At the DFT (r2SCAN) level, hexagonal Mn$_{4}$Bi$_{3}$Sb (manganese bismuth antimonide) (P$\bar{6}$m2) shows an anisotropy field μ0H_A (self-consistent r2SCAN) of 6.3 T, a magnetic hardness parameter κ (self-consistent r2SCAN) of 1.80, a self-consistent r2SCAN energy-product limit of 184 kJ/m³ and a magnetic polarization (J = μ_0M) from r2SCAN of 0.96 T.
According to DFT (r2SCAN), Hf2MnFe3 (P63/mmc) has an anisotropy field μ0H_A (self-consistent r2SCAN) of 3.2 T, a magnetic hardness parameter κ (self-consistent r2SCAN) of 1.30, a self-consistent r2SCAN energy-product limit of 181 kJ/m³ and a magnetic polarization (J = μ_0M) from r2SCAN of 0.95 T.